formula, space group, system, method, result
NbTi3Si3Ge, Pm, -1% axial strain in the [100] direction, GGA-PBEsol, longest distance from Ti to its first shell of neighbours 3.003 Å; mean transverse strain 0.250 %
Ti3Co2NiSi3, Amm2, -, GGA-PBEsol, longest distance from Ti to its first shell of neighbours 3.104 Å
Hf2TiN3, Immm, (010) in-plane biaxial strain of +1.5%, GGA-PBEsol, longest distance from Ti to its first shell of neighbours 2.239 Å; strain normal to the (010) plane -0.614 %
ZrTi3Si4, Pm, -2% axial strain in the [010] direction, GGA-PBE, longest distance from Ti to its first shell of neighbours 2.893 Å; mean transverse strain 0.617 %
TiSiO4, Cmmm, (010) in-plane biaxial strain of +1%, GGA-PBE, longest distance from Ti to its first shell of neighbours 2.018 Å; strain normal to the (010) plane -0.177 %
Ba2ZrTiO6, Pmm2, +0.5% biaxial strain in the (010) plane, GGA-PBE, longest distance from Ti to its first shell of neighbours 2.088 Å; strain normal to the (010) plane -0.313 %
TiPdSi2, P21/m, at p = 6 GPa, GGA-PBEsol, longest distance from Ti to its first shell of neighbours 2.697 Å; change in volume -3.667 %
Zr3Ti4N7, Immm, (100) in-plane biaxial strain of -2%, GGA-PBE, longest distance from Ti to its first shell of neighbours 2.205 Å; strain normal to the (100) plane 1.294 %
TiVSi4, F222, at p = 3 GPa, GGA-PBE, longest distance from Ti to its first shell of neighbours 2.732 Å; change in volume -1.856 %
HfTaTi2Si4, Pmm2, at p = 3 GPa, GGA-PBE, longest distance from Ti to its first shell of neighbours 2.899 Å; change in volume -2.559 %
Zr4TiN5, C2/m, -1.5% biaxial strain in the (001) plane, GGA-PBE, longest distance from Ti to its first shell of neighbours 2.225 Å; strain normal to the (001) plane 0.966 %
WTiO4, Cmmm, -2% axial strain in the [100] direction, GGA-PBE, longest distance from Ti to its first shell of neighbours 2.024 Å; mean transverse strain 0.417 %